{"compound": "tetragonal SrPbNb2O6", "space_group": "#123", "system": "+2% uniaxial strain along [001]", "method": "DFT (PBEsol)", "density of states within about 0.2 eV of the Fermi energy [states/eV per atom]": 0.306}
{"compound": "Na4MnN2S", "space_group": "P4/mmm", "system": "at 4.5 GPa", "method": "DFT (PBEsol)", "density of states within about 0.2 eV of the Fermi energy [states/eV per atom]": 0.214}
{"compound": "monoclinic ZrPdTe2S2", "space_group": "#10", "method": "LAK", "density of states within about 0.2 eV of the Fermi energy [states/eV per atom]": 0.223}
{"compound": "orthorhombic ZrNbMn", "space_group": "#74", "system": "+1.6% uniaxial strain along [001], other dimensions held", "method": "DFT (PBE)", "density of states within about 0.2 eV of the Fermi energy [states/eV per atom]": 0.898, "spin polarization near the Fermi level [%]": 15.38, "maximum spin magnetic moment on a single atom [Bohr magnetons]": 0.686, "strain energy Es [meV/atom]": 2.605, "uniaxial stress (tension positive) [GPa]": 3.129}
{"compound": "HfWN2", "space_group": "P-6m2", "system": "-1.6% uniaxial strain along [0001]", "method": "DFT (PBE)", "density of states within about 0.2 eV of the Fermi energy [states/eV per atom]": 0.353, "strain energy Es [meV/atom]": 2.951, "uniaxial stress (tension positive) [GPa]": -5.094}
{"compound": "rhombohedral Zr3VC2N2", "space_group": "#160", "method": "optB86b-vdW", "density of states within about 0.2 eV of the Fermi energy [states/eV per atom]": 0.367}
{"compound": "hexagonal Al2NBr", "space_group": "#187", "system": "on the lattice of Ga2NBr", "method": "r2SCAN+rVV10", "density of states within about 0.2 eV of the Fermi energy [states/eV per atom]": 0.079}
{"compound": "trigonal Cd3SeTe2", "space_group": "#164", "system": "at 3 GPa", "method": "PW91", "remark": "doubtful", "density of states within about 0.2 eV of the Fermi energy [states/eV per atom]": 0.326}
{"compound": "monoclinic CSi7", "space_group": "#6", "method": "revTPSS", "density of states within about 0.2 eV of the Fermi energy [states/eV per atom]": 0.075}
{"compound": "TaWS4", "system": "isolated sheet, +4.5% biaxial strain in its plane", "method": "DFT (PBEsol)", "density of states within about 0.2 eV of the Fermi energy [states/eV per atom]": 0.356, "strain energy Es [meV/atom]": 61.16, "mean in-plane 2D stress (positive = tensile) [N/m]": 6.563}
{"compound": "hexagonal Ti2SiGe", "space_group": "#187", "system": "-0.8% biaxial strain in the (0001) plane", "method": "DFT (LDA)", "remark": "doubtful", "density of states within about 0.2 eV of the Fermi energy [states/eV per atom]": 0.533}
{"compound": "fluorite-type PtAl2", "space_group": "#225", "system": "+2% biaxial strain in the (001) plane, other dimensions held", "method": "PBEsol+SOC", "density of states within about 0.2 eV of the Fermi energy [states/eV per atom]": 0.404, "⟨vF⟩ [10⁵ m/s]": 9.281}
{"compound": "tetragonal SnZrGe2", "space_group": "#115", "method": "DFT (PBE)", "remark": "doubtful", "density of states within about 0.2 eV of the Fermi energy [states/eV per atom]": 0.224}
{"compound": "NiPS4", "system": "isolated sheet", "method": "DFT (PBE)", "density of states within about 0.2 eV of the Fermi energy [states/eV per atom]": 0.547}
{"compound": "WMoN2", "space_group": "Imm2", "system": "-2% uniaxial strain along [100]", "method": "DFT (r2SCAN)", "density of states within about 0.2 eV of the Fermi energy [states/eV per atom]": 0.508, "⟨vF⟩ [10⁵ m/s]": 6.049, "strain energy Es [meV/atom]": 7.646, "uniaxial stress (tension positive) [GPa]": -11.68}
{"compound": "rhombohedral NbBGe2", "space_group": "#160", "system": "at 5 GPa", "method": "DFT (PBE)", "density of states within about 0.2 eV of the Fermi energy [states/eV per atom]": 0.320, "⟨vF⟩ [10⁵ m/s]": 6.663}
{"compound": "Ni2AsSb", "space_group": "P-6m2", "system": "at 4 GPa", "method": "DFT (PBEsol)", "density of states within about 0.2 eV of the Fermi energy [states/eV per atom]": 0.489, "⟨vF⟩ [10⁵ m/s]": 6.058}
{"compound": "face-centered cubic Sn", "method": "DFT (r2SCAN)", "density of states within about 0.2 eV of the Fermi energy [states/eV per atom]": 0.504, "⟨vF⟩ [10⁵ m/s]": 15.85, "total energy with respect to the diamond structure [meV/atom]": 241.8}
{"compound": "hexagonal HfN", "space_group": "#194", "system": "at 5 GPa, started as NiAs type", "method": "DFT (PBE)", "density of states within about 0.2 eV of the Fermi energy [states/eV per atom]": 0.364}
{"compound": "trigonal MoRuN2", "space_group": "#156", "system": "at 20 GPa", "method": "DFT (PBEsol)", "density of states within about 0.2 eV of the Fermi energy [states/eV per atom]": 0.693}
{"compound": "monoclinic Sc3CoBC3", "space_group": "#8", "system": "-1.5% uniaxial strain along [100]", "method": "DFT (LDA)", "density of states within about 0.2 eV of the Fermi energy [states/eV per atom]": 0.507, "strain energy Es [meV/atom]": 2.420, "uniaxial stress (tension positive) [GPa]": -4.248}
{"compound": "Lu8Te", "space_group": "P-62m", "system": "-3% uniaxial strain along [11-20], other dimensions held", "method": "DFT (PBE)", "density of states within about 0.2 eV of the Fermi energy [states/eV per atom]": 1.012, "strain energy Es [meV/atom]": 8.089, "uniaxial stress (tension positive) [GPa]": -3.084}
{"compound": "Ni3Cu3Sn2", "space_group": "R3m", "system": "at 3 GPa", "method": "DFT (PBEsol)", "density of states within about 0.2 eV of the Fermi energy [states/eV per atom]": 0.439}
{"compound": "orthorhombic PdNiZn2", "space_group": "#47", "system": "+2.4% shear strain between [100] and [001]", "method": "DFT (r2SCAN)", "density of states within about 0.2 eV of the Fermi energy [states/eV per atom]": 0.269, "⟨vF⟩ [10⁵ m/s]": 8.099, "strain energy Es [meV/atom]": 1.364, "stress in shear [GPa]": 1.541}